DFT results

nitrided SiO2 on the polar faces of 4H-SiC, C atom (bonded to 1 O at 1.47 Å and 3 Si at 1.93 to 1.98 Å; 2.5 Å from the defect's centre; 0.6 Å into the 4H-SiC from the interface at the C face (000-1) of 4H-SiC) at interstitial H (charge +1; 2.3 Å into the 4H-SiC from the interface at the C face (000-1) of 4H-SiC) in a stack; HSE06 (remark: one small model of the interface); C IAO charge (ground state): -0.56 e